Calculated properties

rhombohedral Bi2Te3 (R-3m) by r2SCAN+rVV10 → r²SCAN fraction of the positive part of CTE(300 K) compensated by modes with γi < 0 1 %
B1 NaCl by r2SCAN+rVV10 → r²SCAN fraction of the positive part of CTE(300 K) compensated by modes with γi < 0 0.00 %